First-principles data

With hybrid DFT (HSE06), we obtain for Mo at the Ti position (Mo_Ti) in rutile TiO2 (#136) (spin-polarized, total moment 1 μB at charge state +1 and 2 μB at charge state 0) (remark: depends on the cell's size; such energies were too low in their lab check) a vertical optical ionization energy, electron to the conduction band, initial charge state 0 of 1.79 eV. Calculations on the H interstitial paired with Sn at the Hf position (H_i–Sn_Hf) in monoclinic HfO2 (spin-polarized, total moment 0 μB at charge state -1 and 1 μB at charge state -2, not the lowest-energy structure but a metastable one at charge state -2) with DD-r2SCAN (remark: one charge is never the lowest (negative U); the pair isn't bound at some charges; such values missed their lab check) yield a vertical optical ionization energy, electron to the conduction band, initial charge state -2 of 2.26 eV. Calculations on an O monovacancy paired with Mg at the In position (V_O–Mg_In) in bixbyite In2O3 (#206) (6-coordinate In site, mean In–O bond length 2.19 Å, spin-only moments 1 μB (charge +2) and 0 μB (charge +1), charge +1 in a higher-lying local minimum) with HISS (remark: the host also self-traps holes; such values missed their lab check) yield a vertical optical ionization energy, hole to the valence band, initial charge state +2 of 2.23 eV. Calculations on S at the O position (S_O) in HfZrO4 (#7) (O site, 2 Hf + 1 Zr neighbours at a mean 2.11 Å, net moment 1 μB at charge +3 and 0 μB at charge +2, metastable form at charge +2) with DFT (r2SCAN) (remark: one charge is never the lowest (negative U); the host also self-traps holes; such energies were too low in their lab check) yield a vertical optical ionization energy, hole to the valence band, initial charge state +3 of 1.62 eV. Calculations on interstitial C paired with S at the C position (C_i–S_C) in 4H-SiC (at the h site of C, total magnetic moment 0 μ_B for q = 0 and 1 μ_B for q = -1) with DFT (r2SCAN) (remark: it has rearranged away from the named sites; such energies were too low in their lab check) yield a vertical optical ionization energy, electron to the conduction band, initial charge state -1 of 0.57 eV and a vertical emission energy for radiative hole capture at charge state -1 of 2.04 eV. Calculations on the H interstitial paired with Al at the Si position (H_i–Al_Si) in beta-Si3N4 (#176) (spin-polarized, total moment 0 μB at charge state 0 and 1 μB at charge state -1, not the lowest-energy structure but a metastable one at charge state 0) with DD-r2SCAN (remark: a lower electronic state was found; one charge is never the lowest (negative U); such values missed their lab check) yield a vertical optical ionization energy, electron to the conduction band, initial charge state -1 of 6.72 eV and a vertical emission energy for radiative hole capture at charge state -1 of 0.23 eV. Calculations on Mn at the Sn position (Mn_Sn) in rutile SnO2 (spin-polarized, total moment 3 μB at charge state 0 and 4 μB at charge state -1) with DFT (r2SCAN) (remark: one charge would lose its carrier to a band; such energies were too low in their lab check) yield a vertical optical ionization energy, electron to the conduction band, initial charge state -1 of 0.61 eV and a vertical emission energy for radiative hole capture at charge state -1 of 1.17 eV. With HISS, we obtain for vanadium at the Y position in cubic Y2O3 (#206) (at the Y site with 6 O neighbors (average distance 2.28 Å), spin moment 1 μB in the +3 charge state and 0 μB in the +2 charge state) (remark: the host also self-traps holes; such values missed their lab check) a vertical optical ionization energy, hole to the valence band, initial charge state +3 of 2.29 eV.